First-principles data

r2SCAN run on V3Rh5 in Amm2 finished: net moment = 0.0 μB per atom
r2SCAN run on pentlandite-type Co9Se8 finished: largest atomic moment = 1.28 μB, size of the spin polarisation at Fermi level = 18 %
r2SCAN+rVV10 run on NiMnI2 (nickel manganese iodide) in R3m finished: volume = 28 Å³ per atom
r2SCAN+U run on MnFeF6 in P2/c finished: calculated band gap = 0.9 eV
r2SCAN run on Cd3SeO6 in R3 finished: energy of formation = -1.0 eV per atom
HSE06 run on Ba4CdS5 in R-3m finished: calculated least direct gap = 3.04 eV
r2SCAN+D4 run on As2TeSeS in P1 finished: density = 4.13 g/cm³
r2SCAN run on NaCrH3 in Pnma finished: largest atomic moment = 2.14 μB, magnetisation = 0.00 T, size of the spin polarisation at Fermi level = 0.0 %
r2SCAN run on VCr4GaGe2 (vanadium chromium gallium germanide) in I4/mcm finished: energy of formation = -0.1 eV per atom
r2SCAN run on Cs2CaCl4 in Cmcm finished: electronic permittivity by r2SCAN = 2.52
r2SCAN+U run on Sr2CrWO6 (strontium chromium tungsten oxide) in I4/mmm finished: density = 6.92 g/cm³
r2SCAN+rVV10 run on Rb2NaFeCl6 (rubidium sodium iron chloride) in Fm-3m finished: volume = 26 Å³ per atom